transition-state theory on rev-vdW-DF2//r2SCAN+rVV10 gives MoCl5 adsorbed on a full inhibitor layer of ethanol (bound by EtOH + OH* → C2H5O* + H2O; 5.4 per nm²) on amorphous Al2O3 with 7.2 OH per nm² (1.11 nm² cell, gas at 10 Pa) (remark: not checked against measurements; one patch of a glass that a learned potential made; the slab has a lower form; with estimated vibrations) a log10 of the equilibrium fractional coverage by the intact molecule, ignoring reactions (400 °C) of -10.1. harmonic transition-state theory on r2SCAN+rVV10//rev-vdW-DF2 predicts that the Al-terminated γ-TiAl(110) surface reaction TiBr4* + Al(N(CH3)2)2* → TiBr3* + Al(N(CH3)2)2Br* (remark: the same calculation in rev-vdW-DF2 missed its lab check on barriers; the energy of spin polarization is rev-vdW-DF2's; the program warned about an electronic state; close to its periodic image, so may depend on the cell's size; the slab's lower magnetic state isn't used) has a log10 of the backward rate constant in s⁻¹ (300 °C, per site at unit coverages) of 10.2. scalar-relativistic LDA gives the Ni–Au pair (neutral atoms, isolated) (zero of energy at infinitely separated atoms, lowest electronic state obtained) (remark: not checked against measurements) an interaction energy (1.4 Å apart) of 22.87 eV, an interaction energy (1.5 Å apart) of 12.94 eV, an interaction energy (1.6 Å apart) of 6.566 eV, an interaction energy (1.8 Å apart) of -0.051 eV, an interaction energy (2 Å apart) of -2.504 eV and an interaction energy (2.2 Å apart) of -3.174 eV. LAK on r2SCAN geometries predicts that a Ga atom (neighbours O at 1.92, 1.94 and 1.96 Å; nearest metal Zn at 3.09 Å; 1.81 Å from the defect) with the most spin in its sphere at an O vacancy holding one H (charge 0; as H on metal; the missing O was bonded to 2 Ga and 1 Zn; nearest metals Ga at 1.8 Å, Ga at 2.0 Å, Zn at 2.3 Å, In at 3.4 Å and In at 3.9 Å) in low-density a-InGaZnO4 model with ρ = 5.24 g·cm⁻³ (remark: a learned potential made the glass; it may ionize in a larger cell; this form is never the stable one in HSE06) has a net s spin on the atom (in its PAW sphere) of 0.213 electrons, a net p spin on the atom (in its PAW sphere) of 0.112 electrons and a net d spin on the atom (in its PAW sphere) of -0.005 electrons. rev-vdW-DF2 predicts that the Ni2Al3(11-21) surface (space group P-3m1, #164) (outer planes as cut: Ni/Al/Ni/Al at depths of 0.0/0.3/0.5/0.9 Å, axes: 4.0 × 4.0 × 4.9 Å) (remark: not checked against measurements) has a work function of 4.59 eV. ωB97X-D3(BJ) gives gaseous Ir(OH)2⁺ (singlet, cation of: dihydroxoiridium) a Hirshfeld charge on the Ir atom of 0.58 e and a Hirshfeld charge on each hydroxo ligand of 0.21 e. ωB97M-V/C-PCM//B3LYP-D4 gives H2O2 + Hf(OH)3(OHfF(OH)2) → HfF(OH)2(OOH) + Hf(OH)4 (in water) (non-ionized species at 1 mol·L⁻¹ in pure water, solvent not modeled explicitly) (remark: checked against only a few measurements) a Gibbs energy of reaction at 25 °C of -2.4 kJ/mol. HSE06 on r2SCAN geometries predicts that an In atom (neighbours O at 2.10, 2.27, 2.35 and 2.48 Å; nearest metal Zn at 3.13 Å; 1.5 Å from the defect) with the most spin in its sphere at an O vacancy (charge +1; the missing O was bonded to 1 In, 1 Ga and 1 Zn; nearest metals In at 1.5 Å, Zn at 2.1 Å, Zn at 2.8 Å, Ga at 3.2 Å and Ga at 3.4 Å) in amorphous mixed oxide of indium, gallium and zinc in the atomic proportions 4:2:3 (remark: not checked against measurements; a learned potential made the glass; this method's Ga and In couplings were 30 to 70% too small in two measured radicals; the isotropic part lacks core polarization; this form is never the stable one in HSE06) has an isotropic ¹¹⁵In hyperfine coupling of 6028 MHz, a principal ¹¹⁵In hyperfine value (smallest in size) of 5954 MHz, a principal ¹¹⁵In hyperfine value (middle in size) of 5957 MHz and a principal ¹¹⁵In hyperfine value (largest in size) of 6174 MHz.